We ran AM05 on AlO₈ScV₂ in I4̄m2 (remark: doubtful: the cell and its end members may not have kept one structure) and found that its formation energy referenced to the I41/amd phases of ScVO₄ and AlVO₄ is 57.97 meV/atom.